First-principles data

MgCd2HgSe4 (space group I-42m) by r2SCAN → lattice parameter a 6.091 Å, cell length c 12.22 Å
platinum, (111) thin film, thickness ≈ 9 Å by PBEsol → lattice parameter a 2.770 Å, mean nearest-neighbour distance 2.762 Å, thickness between the outermost atoms 6.779 Å